PBEsol ΔSCF on r2SCAN+rVV10 geometries gives a surface Zn atom (bonded to 2 F and O, and to Cl of the adsorbate; 1.2 Å below the adsorbate-free surface's top heavy atom) beside reacted TaCl5 (split into Cl4Ta (on F, O and Zn) and Cl (on Zn)) on wurtzite ZnO(10$\bar{1}$0) bearing 11.9 F per nm² after fluorination (coverage 0.75 per nm²) (remark: its lab check passed, but had no case like this; the surface is metastable, as it has a lower form; other products may be lower) a core-level Zn 2p3/2 binding-energy shift (relative to the substrate's own line) of 0.43 eV.